## monoclinic SnGe₂STe₂ [Cm, no. 8], (010) face, 8.4 Å thick
r2SCAN+SOC results
remark: doubtful: it includes the strain energy of another functional's geometry
surface energy σ: 0.25 J/m2

## orthorhombic NaAgGa₂Br₈ [Amm2, no. 38]
PBE+D3(BJ) results
directionally averaged hole effective mass (harmonic mean): 3.123 m_0

## cubic ZrOSe [P2₁3, no. 198], (001) face, 5.8 Å thick
HSE03 results
VBM depth below vacuum: 5.68 eV

## orthorhombic ordered CdS₀.₅Se₀.₅ [Pmn2₁, no. 31], neutral S_Se defect, 32-atom simulation cell
DFT (LDA) results
average outward relaxation of the first-neighbor shell around the defect: -0.088 Å
max. displacement of host atoms: 0.090 Å